Computed values

r2SCAN+rVV10 run on otherwise clean (10-10)-oriented AlN surface, reaction Ga(CH3)3(g) + NH2* → NH(Ga(CH3)2)* + CH4(g) (exchange with a surface group; the two bonds swap partners) at a surface Al atom, N-H at a neighbouring site, 1.23 nm² periodic surface cell (remark: not checked against measurements; includes a rearrangement after desorption; other bonds change too; the reference surface relaxed to a lower form; the surface rearranged as it relaxed) finished: product desorption energy = -0.33 eV